NH3 adsorbed on the Co(0001) surface by optB88-vdW//rev-vdW-DF2 (remark: the same calculation in rev-vdW-DF2 missed its lab check) → adsorption energy E_ads (negative = bound) -0.90 eV
clean W(110) surface, methoxo(methyl)bis(methylcyclopentadienyl)hafnium adsorbed on a full inhibitor layer of (dimethylamino)trimethylsilane (bound by SiMe3(NMe2) → SiC5H14N* + ½ H2; 2.0 per nm²), 1.48 nm² supercell by transition-state theory on r²SCAN+rVV10 (remark: not checked against measurements; with estimated vibrations) → log10 k_des (k_des in s⁻¹) for desorption of the intact molecule at 150 °C 12.9
Si(100)-(2×1), with one OH and one H on each dimer, and every OH on the same side of the row, C atom (in C3H6O2; bonded to 2 H and 2 C) of reacted EtCOOH (inserted into a surface Si-Si bond), coverage 0.85 per nm² by r²SCAN on r²SCAN+rVV10 geometries (remark: other products may be lower) → ground-state partial charge on C from Bader analysis 0.04 e, q_Bader(C) with the core hole (hole charge included) -1.05 e, core-hole-induced increase in the adsorbate's Bader electron count (overestimates CT) 0.23
amorphous In-Ga-Zn oxide (In:Ga:Zn = 1:2:1), Ga atom (neighbours O at 1.83, 1.85 and 1.89 Å; H at 1.60 Å; nearest metal Ga at 3.17 Å; 1.6 Å from the defect) at an O vacancy holding one H (charge 0; as H on metal; the missing O was bonded to 1 In, 2 Ga and 1 Zn; nearest metals Ga at 1.7 Å, In at 1.8 Å, Ga at 2.1 Å, Zn at 2.6 Å and Zn at 3.6 Å) by HSE06 on r²SCAN geometries (remark: a learned potential made the glass; this form is never the stable one in HSE06) → s-orbital spin population in the atom's PAW sphere 0.026 electrons, l = 1 projected spin population in the atom's PAW augmentation sphere 0.039 electrons, on-site d spin population (PAW sphere) 0.005 electrons
gas-phase reaction PtI → Pt + I by CCSD(T)//PBE0-D3(BJ) (remark: not checked against measurements; spin-orbit coupling is treated only roughly; a ground state's spin is unsure; the program warned about an electronic state) → BDE at 298 K 220.5 kJ mol⁻¹
vitreous Al2SiO5, reaction Si-O + NH3 → Si-NH2 + H-O of one molecule with one Si-O bond, for cleavage of one 1.6 Å bond chosen for its low final-state energy, with attack on Si bound to 4 O and the leaving O bridging 1 Si and 1 Al at 156° by PBE0-D3(BJ) on r²SCAN+rVV10 geometries (remark: a learned potential made the glass; the highest of 3 saddles; a higher saddle may lie on the way) → computed supercell bandgap at the Γ point in the transition state 6.26 eV
polar orthorhombic (Pca21) Hf0.5Zr0.5O2 with N on 6.25% of the anion sites and compensating vacancies on 3.12% of the O sites, stress-free, one quasi-random Hf16Zr16O58N4 cell, single domain, axis 1 the long one and 3 along the polarization as counted from fluorite by DFT-r2SCAN (remark: not checked against measurements) → second-order elastic constant C44 77 GPa, second-order elastic constant C55 74 GPa, second-order elastic constant C66 102 GPa
gaseous C6H5Br, name: bromobenzene by B2GP-PLYP-D3(BJ)//ωB97X-D3(BJ) (remark: not checked against measurements) → adiabatic electron affinity (AEA) 0.03 eV, VDE of the anion 2.23 eV
amorphous InGaZnO_x (In/Ga/Zn molar ratio 1/4/1), O atom (bonded to 4 Ga at 1.95 to 2.08 Å), quenched, defect-free, sample ID 2 by DFT-r2SCAN (remark: such values missed their lab check; a learned potential made the glass) → ¹⁷O quadrupolar coupling constant C_Q 2.43 MHz, asymmetry parameter of the nuclear quadrupole interaction 0.84
bare Ru(0001), ordered monolayer of the alkyne C14H26 (R-C≡CH → RCC* + ½ H2, R = dodecyl), 3.97 molecules per nm², 1 per cell by rev-vdW-DF2 (remark: this kind of calculation missed its lab check) → z_max(molecules) − z_max(uncoated surface), excluding H atoms 12.4 Å
α-cristobalite SiO2(101) with 4.9 single silanols per nm², band of the Si-O stretch of OH bonded to Ga and Si (mixed with the motion of the slab's own bonds; one mode per cell) at the reacting site after the step O-H* + GaMe3 → O-GaMe2* + CH4, 1.6 nm² cell by r²SCAN+rVV10 (remark: not checked against measurements; the product may have lower forms) → per-cell infrared absorption intensity for light polarized normal to the surface 46 km/mol
NaSn5 in P-421m, r2SCAN structure by DFT-r2SCAN → product of bulk resistivity and electron mean free path for current along a, with constant mean free path 21.2 ×10⁻¹⁶ Ω m², ρ₀λ product along c (constant mean free path approximation) 325 ×10⁻¹⁶ Ω m², ratio λ/⟨σ⟩ of mean free path to direction-averaged conductivity (constant λ) 30.8 ×10⁻¹⁶ Ω m²
TiN in #225, freestanding [100]-oriented nanowire, 0.83 nm in diameter,, periodic Ti12N12 cell of 24 atoms, current parallel to the wire, at 300 K by RPBE on rescaled r²SCAN geometries (remark: not checked against measurements) → G_ball 7.98 G₀, Sharvin conductance per unit area 1.13 ×10¹⁵ S/m², ballistic conductance per unit area relative to bulk 1.03, (σ/τ)/(σ/τ)_bulk at equal constant τ 0.891
Al3Sc in #221, vacancy-mediated Li diffusion, Al-site substitutional–vacancy pair, vacancy also on the Al site by optB86b-vdW on r²SCAN geometries (remark: not checked against measurements) → solute–vacancy binding enthalpy at 0 K (positive when the pair is bound) -0.11 eV
ZrO2(-111) (monoclinic, clean surface), C atom (in C4F4; bonded to 2 C and F) of reacted hexafluorobutadiene (split into C4F4 (on O and Zr) and 2 × F (on Zr)), θ = 0.75 nm⁻² by PBEsol ΔSCF on r²SCAN+rVV10 geometries (remark: not checked against measurements; other products may be lower) → core-level C 1s binding-energy shift (relative to C bonded to 2 C and F in gaseous C4F6) -1.72 eV
AlN(0001) with 75% of the surface Al atoms bearing NH2 and 25% bearing NH3, reaction Mo(PhEt)2 → Mo(PhEt)* + PhEt (Mo(PhEt)2 = bis(ethylbenzene)molybdenum), 1.00 nm² supercell by r²SCAN+rVV10 (remark: this method missed its lab check on barriers; a lower path may exist; from a constrained structure, not a true saddle; the polar slab has an unscreened field) → barrier height measured from the adsorbed state 1.43 eV